Calculated properties

Compound; Symmetry; System; Theory; Remark; Result
P63/mmc Co(10-10) on P4/nmm PbClF(001); -; -; r2SCAN+rVV10; -; "shortest interatomic distance across the interface 2.28 angstrom; interfacial dipole energy -0.560 eV"
NaCl(110) (Fm-3m)/CuAlO2(10-10) (P6_3/mmc) junction, fit 2; -; -; r2SCAN+rVV10 with HSE06 band edges; -; "valence-band edge of NaCl above that of CuAlO2 -2.89 eV; conduction-band edge of NaCl above that of CuAlO2 0.291 eV"
BaF2(111) (Fm-3m) grown on ZnTe(111)A (F-43m), fit 3; -; -; r2SCAN+rVV10; -; "work of separation per unit area 0.628 J/m2; shortest interatomic distance across the interface 2.10 angstrom; interfacial dipole energy -1.01 eV"
Ge2Sb2Te5(0001) (P-3m1)/Y3TaO7(110) (C222_1) junction; -; -; r2SCAN+rVV10 with HSE06 band edges; -; "valence-band edge of Ge2Sb2Te5 above that of Y3TaO7 2.95 eV; conduction-band edge of Ge2Sb2Te5 above that of Y3TaO7 -1.78 eV"
Y3C5; No. 123; -; r²SCAN; -; "mass per unit volume 4.53 g cm⁻³; ΔE vs. competing phases 93 meV per atom; E_coh 6.67 eV per atom; electronic DOS g(E_F) 0.19 per eV per atom"
junction between GaSb and InP, coherently strained to (001)-oriented InAs0.0625P0.9375; -; -; HSE06+SOC; -; "conduction-band edge of InP above that of GaSb -0.544 eV; valence-band edge of GaSb above that of InP 1.25 eV; calculated energy gap of GaSb 0.658 eV; calculated energy gap of InP 1.36 eV"
BaF2(110) (Fm-3m)/CuI(110) (F-43m) junction; -; -; r2SCAN+rVV10 with HSE06 band edges; -; "valence-band edge of BaF2 above that of CuI -4.57 eV; conduction-band edge of BaF2 above that of CuI 1.71 eV"
Pnma Ca2Si(001) on Imm2 SrSi6N8(010); -; -; r2SCAN+rVV10 with HSE06 band edges; -; "valence-band edge of Ca2Si above that of SrSi6N8 2.20 eV; conduction-band edge of Ca2Si above that of SrSi6N8 -1.56 eV"
InSb(110) (F-43m)/GeAsSe(001) (Pnna) junction; -; -; r2SCAN+rVV10 with HSE06 band edges; -; "valence-band edge of InSb above that of GeAsSe 1.33 eV; conduction-band edge of InSb above that of GeAsSe -0.860 eV"
NbS2/MoSSe monolayer (S side down); -; -; r2SCAN+rVV10; -; "work of separation without relaxation 0.324 J/m2; vertical distance between the monolayer and the surface 3.19 angstrom; work function Φ of the contact 6.30 eV; vacuum level (VL) shift due to the added sheet -1.10 eV"
Pm-3m ZrRu(100) on Fm-3m BaS(100); -; -; r2SCAN+rVV10; this method failed a lab check: work of separation; work of separation per unit area 1.52 J/m2
Mg(10-10) (P6_3/mmc) grown on AlN(10-10) (P6_3mc), fit 3; -; -; r2SCAN+rVV10; -; "shortest interatomic distance across the interface 2.01 angstrom; interfacial dipole energy -0.174 eV"
PbClF(001) (P4/nmm)/Te(10-10) (P3_121) junction; -; -; r2SCAN+rVV10 with HSE06 band edges; -; "valence-band edge of PbClF above that of Te -3.25 eV; conduction-band edge of PbClF above that of Te 0.622 eV"
TaVC; No. 62; -; r²SCAN; -; formation enthalpy -0.59 eV per atom
Ta5B6; No. 65; partner: MgO(001); r²SCAN; -; work of adhesion to the (001) face of MgO calculated with the r²SCAN meta-GGA 0.26 J/m2
GaN(100) (F-43m) grown on BP(100) (F-43m), fit 2; -; -; r2SCAN+rVV10; -; "work of separation per unit area 5.96 J/m2; shortest interatomic distance across the interface 1.65 angstrom; interfacial dipole energy 1.10 eV"
RbCl(100) (Fm-3m) grown on SiC2N4(100) (Pn-3m); -; -; r2SCAN+rVV10; -; "work of separation per unit area 0.690 J/m2; shortest interatomic distance across the interface 2.15 angstrom; interfacial dipole energy -2.73 eV"
V(110)/Al-terminated 312 MAX-structured Ti3AlC2(0001); -; -; r2SCAN+rVV10; -; "interface separation energy 3.95 J/m2; metal–substrate work of adhesion W_a (not exceeding 2σ_metal) 3.95 J/m2; contact angle 69.4 degrees; interface distance d_int 2.12 angstrom"
Si0.125Ge0.875/Si0.90625Ge0.09375 on Si(001); -; -; HSE06+SOC; -; "conduction-band edge of Si0.90625Ge0.09375 above that of Si0.125Ge0.875 -0.306 eV; valence-band edge of Si0.125Ge0.875 above that of Si0.90625Ge0.09375 0.818 eV; calculated energy gap of Si0.125Ge0.875 0.534 eV; calculated energy gap of Si0.90625Ge0.09375 1.05 eV"
Fm-3m NaBr(100) on P-4m2 AlGaAs2(100) [zincblende (110)]; -; -; r2SCAN+rVV10 with HSE06 band edges; -; "valence-band edge of NaBr above that of AlGaAs2 -2.35 eV; conduction-band edge of NaBr above that of AlGaAs2 1.24 eV"
Cu(100) (Fm-3m) grown on ZnSb2O6(100) (P4_2/mnm), fit 2; -; -; r2SCAN+rVV10; this method failed a lab check: work of separation; work of separation per unit area 1.76 J/m2
Ge2SiAs4; No. 82; -; r²SCAN; -; cell volume per atom 22.9 Å³ per atom
Pt(100) (Fm-3m) grown on PdTe(10-10) (P6_3/mmc); -; -; r2SCAN+rVV10; -; "work of separation per unit area 2.70 J/m2; shortest interatomic distance across the interface 2.53 angstrom; Φ(Pt) − Φ(PdTe) 0.848 eV"
ZrSe2/WS2 heterobilayer; -; -; r2SCAN+rVV10 with HSE06 band edges; -; conduction-band edge of ZrSe2 above that of WS2 -1.09 eV
junction between InAs and In0.3125Ga0.6875As0.8125P0.1875, coherently strained to (001)-oriented InP; -; -; HSE06+SOC; -; "conduction-band edge of In0.3125Ga0.6875As0.8125P0.1875 above that of InAs 0.287 eV; valence-band edge of InAs above that of In0.3125Ga0.6875As0.8125P0.1875 0.112 eV; calculated energy gap of InAs 0.319 eV; calculated energy gap of In0.3125Ga0.6875As0.8125P0.1875 0.717 eV"
SiC2N4(110) (Pn-3m) grown on ZnSe(110) (F-43m); -; -; r2SCAN+rVV10; -; "work of separation per unit area 0.787 J/m2; shortest interatomic distance across the interface 2.00 angstrom; interfacial dipole energy 0.280 eV"
TiN(100)/WSe2 monolayer; -; -; r2SCAN+rVV10 with HSE06 band edges; this method failed a lab check: a barrier's change between two contacts, against spectra; "n-type Schottky barrier 0.186 eV; p-type Schottky barrier 1.56 eV"
Pm-3m TaIr3(111) on I4/mmm NbPd3(112), fit 2; -; -; r2SCAN+rVV10; -; "work of separation per unit area 5.22 J/m2; shortest interatomic distance across the interface 2.66 angstrom; Φ(TaIr3) − Φ(NbPd3) 0.440 eV"
Zn2Cr7Se3S6; No. 162; (2-1-12) face; r²SCAN; -; specific surface energy 0.41 J/m2
ThNi4Al; No. 65; (100) face, treated as non-magnetic; r²SCAN; -; specific surface energy 1.91 J/m2
junction between InAs and Al0.5Ga0.5As0.4375Sb0.5625, coherently strained to (001)-oriented InP; -; -; HSE06+SOC; -; "conduction-band edge of Al0.5Ga0.5As0.4375Sb0.5625 above that of InAs 1.17 eV; valence-band edge of InAs above that of Al0.5Ga0.5As0.4375Sb0.5625 -0.105 eV; calculated energy gap of InAs 0.319 eV; calculated energy gap of Al0.5Ga0.5As0.4375Sb0.5625 1.39 eV"
L21 Ru2TiAl; -; -; r²SCAN; -; formation enthalpy -0.83 eV per atom